formula  space group  functional  result
NaBaNb₂O₆  P4/mmm  r2SCAN  net magnetic moment 0.00 μB/atom
Nb2Mn3Al  P63/mmc  r2SCAN  largest atomic moment 2.83 μB; magnetisation 0.00 T; size of the spin polarisation at Fermi level 0.00 %; lead of parallel spins over the best other order -185 meV per magnetic atom